Ru (P63/mmc), interstitial B at the prismatic ⟨a⟩ edge dislocation, Burgers vector 1/3⟨11-20⟩, line along [0001], glide plane (1-100), one defect per 8.5 Å of line | DFT (PBEsol) | distance from B to its nearest atom (in the bulk): 2.01 Å | Löwdin charge of B (in the bulk): -0.70 e
SiC (P6₃mc, hexagonal), B replacing C at an edge-type threading dislocation with an a-type Burgers vector, 4H polytype, Burgers vector 1/3⟨11-20⟩, line along [0001], glide plane (1-100), lowest core structure found, one defect per 10.1 Å of line | r2SCAN meta-GGA | distance from B to its nearest atom (in the bulk, charge -1): 1.91 Å | Löwdin charge of B (in the bulk, charge -1): -1.15 e
AlAs (F4̄3m, cubic), boron on an aluminum site at an antiphase domain boundary lying on (110), after sliding sideways from the ideal structure, charge 0 | r2SCAN meta-GGA | distance from B to its nearest atom (on the site nearest the fault plane): 2.171 Å | distance from B to its nearest atom (far from the fault): 2.164 Å | relaxation volume (far from the fault): -20.9 Å³
Cu (Fm3̄m, cubic), B interstitial at the 60° 1/2⟨110⟩ dislocation, Burgers vector 1/2⟨110⟩, line along ⟨110⟩, glide plane (111), one defect per 7.6 Å of line | DFT (PBEsol) | distance from B to its nearest atom (in the bulk): 1.93 Å | Löwdin charge of B (in the bulk): -1.52 e
Si (Fd-3m), B on Si's site at the 30° Shockley partial, Burgers vector 1/6⟨112⟩, line along ⟨110⟩, glide plane (111), core structure: glide set, with its core atoms paired along the line, one defect per 15.4 Å of line | r2SCAN meta-GGA | distance from B to its nearest atom (at the core, charge -1): 2.03 Å | Löwdin charge of B (at the core, charge -1): -0.79 e | distance of its best site from the core's centre (charge -1): 4.1 Å | excess Voronoi volume of its best site in the clean core (charge -1): -5.0 %
Ti (P6₃/mmc, hexagonal), B interstitial at the (0001) I2 stacking fault | r2SCAN meta-GGA | distance from B to its nearest atom (on the lowest site in the fault): 2.189 Å | distance from B to its nearest atom (far from the fault): 2.159 Å | relaxation volume (far from the fault): 9.9 Å³
Mo (Im-3m), interstitial B at the 1/2⟨111⟩ edge dislocation, Burgers vector 1/2⟨111⟩, line along ⟨112⟩, glide plane (110), one defect per 7.7 Å of line | DFT (PBEsol) | distance from B to its nearest atom (at the core): 2.17 Å | Löwdin charge of B (at the core): -0.87 e | distance of its best site from the core's centre: 1.3 Å | excess Voronoi volume of its best site in the clean core: 5.2 %